Relaxed structures from a DFT study of B on N's site in ScAl7N8 (Cm)

They can include metastable forms and reference structures, such as a clean host or a free molecule. Learned potentials proposed many of the starting structures, and made any amorphous part.

A periodic cell (Al28BN31Sc4, charge +6), relaxed in r2SCAN with forces of up to 0.16 eV/Å left:
64
Lattice="-5.0116 6.3218 5.4805 5.0116 6.3218 -5.4805 -5.0257 6.3218 -5.484" pbc="T T T"
Al 0.036 11.064 -8.122
N -0.628 9.521 -7.313
Al -2.443 12.643 -7.277
Al -2.497 9.503 -7.22
N -0.533 12.642 -7.226
N -2.754 6.321 -5.481
Al -0.709 6.321 -5.454
N -2.989 12.644 -5.46
Al -5.016 9.475 -5.438
N -3.088 9.453 -5.424
Sc -0.039 9.54 -5.377
N 2.035 9.496 -5.438
Al -5.016 15.81 -5.44
N -3.089 15.834 -5.425
Sc -4.947 6.321 -5.335
Al -2.626 11.034 -4.616
Al -2.626 14.254 -4.616
N -0.608 7.851 -4.459
N -5.584 10.956 -4.468
N -5.585 14.331 -4.467
N -5.617 7.983 -4.433
Al -2.488 7.963 -4.437
N -5.618 17.302 -4.434
Al 2.641 8.25 -4.272
N -0.736 11.253 -4.279
Al -1.532 12.643 -3.054
N -3.097 4.677 -2.669
Al -0.001 4.788 -2.695
Al -0.001 7.853 -2.694
N -3.097 7.966 -2.668
Al 0.185 10.889 -2.656
Al -5.144 10.955 -2.704
N -3.061 11.337 -2.661
N -3.061 13.948 -2.66
Al -5.144 14.331 -2.704
N 1.915 4.749 -2.641
Al -4.976 7.9 -2.64
N 1.915 7.894 -2.642
B -3.678 12.643 -2.222
N -0.669 6.321 -1.916
Al -8.05 12.642 -1.877
N -0.093 12.644 -1.894
Al -2.446 3.12 -1.752
N -0.549 3.182 -1.771
Al -2.534 6.321 -1.81
N -5.639 9.444 -1.832
Al -2.447 9.524 -1.751
N -0.55 9.461 -1.773
N -5.086 12.643 -1.768
Al -7.508 9.46 -1.739
Sc -0.037 6.322 -0.004
N -2.977 9.467 0.043
Al -4.994 6.321 0.071
N -3.064 6.321 0.061
Sc -5.051 9.423 0.105
Al -2.429 4.762 0.932
Al -2.431 7.88 0.932
Al -7.499 11 1.044
N -5.619 11.114 1.021
N -5.748 7.711 1.202
Al -2.372 10.714 1.208
N -2.967 4.671 2.749
N -2.966 7.97 2.749
Al -4.827 8.077 2.823

A periodic cell (Al56BN63Sc8, charge +6), relaxed in r2SCAN with forces of up to 0.21 eV/Å left:
128
Lattice="-10.0372 -6.3218 -0.0035 10.0372 -6.3218 0.0035 0.0141 -6.3218 10.9645" pbc="T T T"
Sc -4.98 -9.488 0.012
Al 0.086 -9.497 0.04
N 2.004 -9.464 0.01
Sc -9.927 -6.321 0.033
Al -5.716 -6.321 0.032
Sc 0.064 -6.321 0.047
N 2.109 -6.321 0.003
Al 5.073 -6.321 0.018
N 7.03 -6.321 0.001
Sc -4.98 -3.155 0.013
N 2.003 -3.18 0.009
N -2.903 -3.147 -0.002
Al 0.086 -3.146 0.039
Al -2.437 -11.113 0.943
Al 7.6 -7.851 0.946
N -0.547 -10.987 0.995
Al 2.542 -10.97 1.008
Al -7.496 -7.996 1.004
N -0.529 -8.005 1.019
Al 2.6 -7.876 0.955
N -5.614 -7.84 0.999
N 4.474 -7.813 0.972
N -5.613 -4.803 0.999
Al 2.6 -4.767 0.955
N 4.474 -4.83 0.972
N -0.529 -4.637 1.018
N -0.547 -1.655 0.994
Al -2.292 -8.279 1.183
Al -2.292 -4.365 1.184
Al -4.985 -11.07 2.732
N -3.063 -11.063 2.745
Al 5.053 -7.894 2.735
N 6.975 -7.901 2.749
N 1.922 -11.056 2.769
Al 0.026 -11.045 2.781
Al -10.011 -7.919 2.777
N -8.115 -7.909 2.765
Al -4.994 -7.872 2.752
N -3.074 -7.883 2.776
Al 0.092 -7.921 2.809
N 1.971 -7.924 2.754
Al -4.993 -4.77 2.752
N -3.074 -4.76 2.777
Al 0.092 -4.722 2.809
N 1.971 -4.719 2.754
N -5.646 -6.321 3.545
N 4.405 -6.321 3.504
Al -2.454 -12.643 3.627
N -5.542 -9.469 3.641
N -0.631 -9.479 3.591
N 4.496 -9.496 3.644
Al 2.527 -6.322 3.616
N -0.631 -3.164 3.591
N -0.542 -12.643 3.707
Al 2.506 -12.644 3.655
Al -7.46 -9.476 3.66
Al -2.514 -9.493 3.673
Al 2.577 -9.489 3.663
Al 7.524 -9.471 3.676
Al -2.383 -6.322 3.672
N -0.484 -6.322 3.667
Sc 4.9 -6.322 5.437
Sc -0.031 -15.723 5.537
N -3.027 -12.643 5.452
Al 0.034 -12.643 5.517
N 1.947 -12.643 5.521
Sc -0.031 -9.563 5.537
N 2.034 -9.522 5.482
Al 5.016 -9.535 5.465
N 6.975 -9.54 5.492
N -8.003 -9.443 5.479
Al -5.022 -9.43 5.462
N -3.063 -9.425 5.489
Sc -4.965 -6.322 5.463
N -2.895 -6.321 5.485
Al 0.071 -6.321 5.503
N 2.033 -6.322 5.488
Al -2.626 -14.275 6.254
Al -2.626 -11.011 6.254
Al 2.603 -14.222 6.423
Al 2.603 -11.065 6.423
Al 7.616 -11.098 6.434
Al -7.507 -11.018 6.371
N -5.61 -10.929 6.417
N 4.427 -8.036 6.419
Al -2.421 -7.866 6.43
Al 2.53 -7.947 6.374
N 4.471 -10.992 6.471
N -5.566 -7.972 6.468
N -0.53 -7.834 6.462
N -0.53 -4.808 6.461
N -0.758 -14.025 6.643
N -0.758 -11.261 6.642
Al -1.637 -12.644 7.806
Al -5.1 -10.905 8.143
Al 4.937 -8.061 8.146
N 2.04 -14.227 8.234
N -3.142 -13.943 8.214
N -3.141 -11.345 8.215
Al -9.981 -11.067 8.218
N 2.04 -11.06 8.233
Al 5.1 -11.079 8.224
N -8.042 -11.046 8.215
N 7.026 -11.011 8.249
N -3.011 -7.955 8.245
Al -4.937 -7.886 8.221
Al 0.056 -7.898 8.221
N 1.996 -7.918 8.218
Al 0.209 -14.27 8.322
Al 0.209 -11.017 8.322
B -3.755 -12.644 8.647
Al -7.659 -12.643 9.03
N -5.588 -9.444 9.048
Al 2.573 -15.787 9.143
N -5.2 -12.644 9.104
N -0.385 -12.643 9.064
Al 2.645 -12.643 9.149
N 4.559 -12.643 9.142
Al 7.595 -12.643 9.138
Al 2.573 -9.5 9.143
N 4.449 -9.521 9.051
N -0.521 -6.322 9.062
Al -2.365 -15.815 9.179
N -0.478 -15.8 9.162
Al -2.365 -9.472 9.179
N -0.478 -9.487 9.161
N -7.705 -12.644 10.905
N -2.888 -15.818 10.962

A periodic cell (Al28BN31Sc4, charge +6), relaxed in HSE06:
64
Lattice="-5.0116 6.3218 5.4805 5.0116 6.3218 -5.4805 -5.0257 6.3218 -5.484" pbc="T T T"
Al 0.205 11.199 -8.068
N -0.75 9.603 -7.592
Al -2.451 12.672 -7.387
N -0.548 12.702 -7.324
Al -2.662 9.425 -7.238
Al -4.797 15.764 -5.661
Sc -4.927 6.412 -5.562
Sc -0.06 9.494 -5.569
N -3.006 12.645 -5.561
Al -0.703 6.354 -5.479
N -3.099 9.496 -5.456
N 2.022 9.512 -5.534
Al -5.021 9.555 -5.467
Al -0.016 12.649 -5.478
N -2.875 15.787 -5.542
Al -2.5 11.084 -4.61
N -0.62 11.144 -4.552
Al -2.442 14.182 -4.628
N -0.644 7.894 -4.513
N -5.586 7.995 -4.535
N -5.647 11.045 -4.545
N -5.754 14.551 -4.52
N -5.057 17.298 -4.508
Al -2.507 8.008 -4.442
Al 2.67 8.277 -4.382
N 2.008 4.657 -2.97
Al 0.018 7.929 -2.789
N 1.924 7.917 -2.763
Al -5.011 11.097 -2.787
N -3.107 11.08 -2.764
Al 0.004 11.087 -2.799
Al -5.011 14.277 -2.759
N -3.11 14.293 -2.812
N -2.942 4.775 -2.66
Al -4.971 7.956 -2.737
Al -0.091 4.83 -2.65
N -3.086 8.001 -2.648
Al -2.43 12.681 -2.262
N -5.649 9.53 -2.023
N -0.588 6.403 -1.91
Al -7.513 9.536 -1.928
Al -7.487 12.634 -1.95
N -5.579 12.701 -1.881
N -0.654 12.669 -1.937
Al -2.393 3.164 -1.836
N -0.493 3.191 -1.844
Al -2.461 6.414 -1.826
N -0.54 9.523 -1.849
Al -2.447 9.591 -1.788
Sc -5.266 9.497 -0.08
N -3.08 6.354 -0.029
Sc -0.053 6.428 0.032
N -7.749 12.622 0.014
N -2.988 9.733 0.254
Al -2.504 4.791 0.884
Al -2.645 7.853 0.928
N -5.585 7.821 0.964
Al -8.046 11.021 0.974
N -4.962 11.273 0.952
B -3.613 10.77 1.147
Al -1.494 9.997 1.552
N -3.113 4.769 2.698
Al -5.009 7.923 2.72
N -3.116 7.893 2.751

A periodic cell (Al28BN31Sc4, charge +5, net moment 1 μB), relaxed in HSE06:
64
Lattice="-5.0116 6.3218 5.4805 5.0116 6.3218 -5.4805 -5.0257 6.3218 -5.484" pbc="T T T"
Al 0.209 11.197 -8.074
N -0.752 9.606 -7.592
Al -2.45 12.677 -7.396
N -0.542 12.704 -7.332
Al -2.665 9.437 -7.23
Al -4.782 15.756 -5.666
Sc -0.053 9.498 -5.569
N -3.001 12.65 -5.567
N -2.86 15.775 -5.558
N -2.757 6.31 -5.47
Al -0.678 6.367 -5.484
N 2.025 9.513 -5.536
Al -5.026 9.559 -5.452
N -3.095 9.523 -5.444
Al -2.494 11.116 -4.569
N -0.613 11.145 -4.56
Al -2.434 14.163 -4.595
N -0.658 7.902 -4.513
N -5.573 8.019 -4.529
Al -2.526 8.009 -4.451
Al 2.606 8.059 -4.547
N -5.632 11.06 -4.538
N -5.754 14.549 -4.523
N -5.048 17.274 -4.504
N 2.004 4.661 -2.972
Al 0.029 7.929 -2.798
N 1.934 7.899 -2.811
Al -4.994 11.11 -2.778
Al 0.003 11.1 -2.804
Al -5.003 14.28 -2.759
N -3.106 14.294 -2.803
N -2.937 4.782 -2.673
Al -0.087 4.827 -2.651
Al -4.979 7.971 -2.749
N -3.091 11.118 -2.725
N -3.085 8.009 -2.647
Al -7.501 9.509 -1.983
N -5.636 9.542 -2.018
Al -2.477 12.714 -1.996
N -0.627 12.673 -1.963
N -0.586 6.404 -1.913
N -0.534 9.523 -1.852
Al -7.504 12.634 -1.94
N -5.592 12.71 -1.884
Al -2.399 3.167 -1.836
N -0.493 3.193 -1.841
Al -2.46 6.418 -1.83
Al -2.448 9.604 -1.785
Sc 0.024 0.08 -0.07
Sc -5.287 9.504 -0.076
Al -5.02 6.326 -0.002
N -3.071 6.344 -0.028
Sc -0.046 6.432 0.03
N -2.99 9.733 0.252
Al -2.491 4.76 0.891
Al -2.65 7.85 0.928
N -5.571 7.821 0.957
Al -8.048 11.023 0.954
N -4.977 11.272 0.956
B -3.608 10.797 1.129
Al -1.499 9.993 1.547
N -3.11 4.768 2.696
Al -5.009 7.918 2.718
N -3.111 7.904 2.75

A periodic cell (Al28BN31Sc4, charge +4), relaxed in HSE06 with forces of up to 0.14 eV/Å left:
64
Lattice="-5.0116 6.3218 5.4805 5.0116 6.3218 -5.4805 -5.0257 6.3218 -5.484" pbc="T T T"
Al 0.213 11.19 -8.075
N -0.755 9.604 -7.588
Al -2.448 12.685 -7.405
N -0.537 12.704 -7.337
Al -2.667 9.444 -7.225
Al -4.775 15.749 -5.667
Sc -0.043 9.495 -5.565
N -2.993 12.656 -5.567
N -2.857 15.772 -5.566
N -2.775 6.316 -5.473
Al -0.659 6.377 -5.489
N 2.028 9.513 -5.538
N -3.094 9.541 -5.439
Al -5.029 9.558 -5.443
Al 2.572 7.909 -4.666
N -0.608 11.144 -4.565
Al -2.429 14.159 -4.572
N -0.675 7.906 -4.511
N -5.556 8.04 -4.52
Al -2.55 8.003 -4.462
N -5.621 11.07 -4.533
Al -2.49 11.134 -4.54
N -5.754 14.542 -4.525
N -5.044 17.249 -4.494
N 2.005 4.668 -2.974
Al 0.039 7.927 -2.807
N 1.94 7.888 -2.842
Al -4.98 7.982 -2.756
Al -4.982 11.121 -2.769
Al 0.008 11.109 -2.808
Al -4.994 14.279 -2.759
N -3.103 14.294 -2.797
N -2.936 4.788 -2.683
Al -0.075 4.821 -2.657
N -3.081 11.144 -2.698
N -3.082 8.015 -2.644
Al -7.495 9.491 -2.012
N -5.629 9.55 -2.011
N -0.601 12.671 -1.986
N -0.581 6.4 -1.917
N -0.527 9.521 -1.854
Al -7.528 12.635 -1.927
N -5.608 12.715 -1.887
Al -2.403 3.166 -1.836
N -0.49 3.194 -1.842
Al -2.457 6.42 -1.834
Al -2.445 9.616 -1.786
Al -2.497 12.739 -1.805
Sc -5.282 9.509 -0.071
Sc -0.095 12.708 -0.057
Al -5.017 6.325 -0.005
N -3.067 6.34 -0.03
Sc -0.037 6.432 0.027
N -2.985 9.735 0.245
Al -2.483 4.74 0.892
Al -2.651 7.848 0.927
Al -8.058 11.034 0.937
N -5.563 7.823 0.952
N -4.985 11.276 0.955
B -3.589 10.846 1.098
Al -1.505 9.987 1.548
N -3.104 4.765 2.691
Al -5.009 7.912 2.72
N -3.107 7.914 2.746

A periodic cell (Al28BN31Sc4, charge +6), relaxed in DD-RSH-CAM:
64
Lattice="-5.0116 6.3218 5.4805 5.0116 6.3218 -5.4805 -5.0257 6.3218 -5.484" pbc="T T T"
Al 0.198 11.199 -8.069
N -0.75 9.599 -7.593
Al -2.445 12.681 -7.387
N -0.544 12.704 -7.324
Al -2.66 9.42 -7.241
Al -4.803 15.767 -5.661
Sc -4.936 6.411 -5.56
Sc -0.058 9.492 -5.567
N -3.004 12.648 -5.562
Al -0.709 6.349 -5.473
N -3.097 9.496 -5.461
N 2.025 9.516 -5.53
Al -5.018 9.558 -5.468
Al -0.016 12.652 -5.475
N -2.884 15.789 -5.541
Al -2.498 11.084 -4.618
N -0.621 11.147 -4.553
Al -2.444 14.187 -4.631
N -0.651 7.889 -4.514
N -5.582 8.003 -4.532
N -5.645 11.046 -4.545
N -5.752 14.55 -4.517
N -5.062 17.293 -4.506
Al -2.508 8.007 -4.443
Al 2.681 8.297 -4.372
N 2.012 4.65 -2.968
Al 0.017 7.925 -2.794
N 1.926 7.924 -2.763
Al -5.011 11.096 -2.788
N -3.106 11.081 -2.771
Al 0.007 11.088 -2.803
Al -5.01 14.274 -2.757
N -3.11 14.289 -2.813
N -2.954 4.774 -2.656
Al -0.089 4.829 -2.651
Al -4.97 7.961 -2.736
N -3.086 8.002 -2.651
Al -2.42 12.679 -2.281
N -5.652 9.532 -2.023
N -0.594 6.4 -1.916
Al -7.513 9.541 -1.923
N -0.538 9.522 -1.852
Al -7.488 12.632 -1.948
N -5.587 12.699 -1.877
N -0.651 12.669 -1.942
Al -2.395 3.165 -1.834
N -0.497 3.193 -1.845
Al -2.465 6.413 -1.828
Al -2.442 9.592 -1.798
Sc -5.259 9.496 -0.079
N -3.078 6.359 -0.028
Sc -0.052 6.429 0.027
N -7.754 12.615 0.018
N -2.985 9.729 0.264
Al -2.499 4.796 0.883
Al -2.641 7.852 0.934
N -5.59 7.821 0.966
Al -8.059 11.016 0.98
N -4.958 11.268 0.956
B -3.611 10.765 1.153
Al -1.491 9.989 1.556
N -3.111 4.77 2.696
Al -5.01 7.924 2.718
N -3.118 7.889 2.752

A periodic cell (Al28BN31Sc4, charge +5, net moment 1 μB), relaxed in DD-RSH-CAM:
64
Lattice="-5.0116 6.3218 5.4805 5.0116 6.3218 -5.4805 -5.0257 6.3218 -5.484" pbc="T T T"
Al 0.202 11.197 -8.075
N -0.752 9.602 -7.594
Al -2.444 12.685 -7.396
N -0.539 12.706 -7.332
Al -2.664 9.431 -7.234
Al -4.787 15.76 -5.666
Sc -0.052 9.495 -5.568
N -2.999 12.653 -5.568
N -2.868 15.779 -5.555
N -2.762 6.303 -5.466
Al -0.682 6.361 -5.478
N -3.092 9.52 -5.45
N 2.028 9.518 -5.533
Al -5.023 9.562 -5.453
Al -2.491 11.115 -4.578
N -0.613 11.147 -4.561
Al -2.436 14.167 -4.598
N -0.664 7.897 -4.513
N -5.568 8.027 -4.525
Al -2.525 8.008 -4.452
Al 2.618 8.081 -4.533
N -5.63 11.061 -4.538
N -5.752 14.549 -4.521
N -5.053 17.272 -4.502
N 2.008 4.653 -2.97
Al 0.027 7.925 -2.802
N 1.934 7.907 -2.806
Al -4.995 11.108 -2.779
Al 0.007 11.101 -2.809
Al -5.002 14.277 -2.758
N -3.106 14.291 -2.806
N -2.95 4.78 -2.669
Al -0.086 4.825 -2.652
Al -4.976 7.977 -2.747
N -3.091 11.116 -2.735
N -3.085 8.009 -2.649
Al -7.501 9.516 -1.976
N -5.638 9.544 -2.018
Al -2.467 12.71 -2.021
N -0.623 12.672 -1.969
N -0.591 6.401 -1.919
N -0.531 9.523 -1.854
Al -7.505 12.632 -1.938
N -5.599 12.708 -1.881
Al -2.401 3.167 -1.834
N -0.497 3.194 -1.842
Al -2.464 6.417 -1.831
Al -2.444 9.605 -1.794
Sc 0.012 0.08 -0.068
Sc -5.282 9.503 -0.074
Al -5.02 6.329 0.001
N -3.07 6.35 -0.027
Sc -0.046 6.433 0.025
N -2.986 9.729 0.262
Al -2.487 4.765 0.89
Al -2.646 7.849 0.933
N -5.577 7.821 0.959
Al -8.06 11.02 0.961
N -4.972 11.267 0.96
B -3.606 10.791 1.135
Al -1.496 9.987 1.55
N -3.108 4.769 2.693
Al -5.01 7.918 2.716
N -3.113 7.9 2.752

A periodic cell (Al28BN31Sc4, charge +4), relaxed in DD-RSH-CAM with forces of up to 0.16 eV/Å left:
64
Lattice="-5.0116 6.3218 5.4805 5.0116 6.3218 -5.4805 -5.0257 6.3218 -5.484" pbc="T T T"
Al 0.205 11.191 -8.076
N -0.754 9.601 -7.591
Al -2.443 12.694 -7.405
N -0.534 12.707 -7.337
Al -2.665 9.438 -7.228
Al -4.78 15.754 -5.667
Sc -0.042 9.493 -5.564
N -2.992 12.659 -5.568
N -2.866 15.776 -5.563
N -2.779 6.309 -5.469
Al -0.659 6.371 -5.484
Sc 4.899 6.387 -5.537
N 2.031 9.52 -5.535
N -3.089 9.539 -5.445
Al -5.024 9.561 -5.443
Al 2.583 7.931 -4.653
N -0.608 11.147 -4.567
Al -2.432 14.163 -4.575
N -0.68 7.901 -4.511
N -5.55 8.049 -4.516
Al -2.549 8.001 -4.463
N -5.62 11.071 -4.533
Al -2.487 11.133 -4.549
N -5.752 14.543 -4.523
N -5.049 17.248 -4.493
N 2.009 4.66 -2.971
Al 0.038 7.923 -2.81
N 1.94 7.897 -2.837
Al -4.977 7.989 -2.755
Al -4.983 11.118 -2.771
Al 0.012 11.111 -2.813
Al -4.993 14.276 -2.757
N -3.104 14.292 -2.8
N -2.949 4.786 -2.678
Al -0.074 4.819 -2.657
N -3.081 11.142 -2.708
N -3.081 8.015 -2.646
Al -7.495 9.498 -2.006
N -5.632 9.552 -2.011
N -0.596 12.67 -1.993
N -0.586 6.397 -1.923
N -0.525 9.522 -1.856
Al -7.528 12.633 -1.924
N -5.614 12.713 -1.883
Al -2.406 3.166 -1.834
N -0.494 3.195 -1.843
Al -2.461 6.418 -1.836
Al -2.441 9.618 -1.795
Al -2.487 12.736 -1.829
Sc -5.277 9.508 -0.069
Al -5.017 6.329 -0.002
N -3.065 6.346 -0.029
Sc -0.037 6.433 0.022
N -2.982 9.73 0.256
Al -2.478 4.745 0.891
Al -2.646 7.846 0.932
Al -8.072 11.031 0.944
N -5.57 7.823 0.953
N -4.979 11.269 0.96
B -3.588 10.835 1.108
Al -1.501 9.981 1.55
N -3.101 4.766 2.688
Al -5.008 7.911 2.717
N -3.108 7.909 2.747
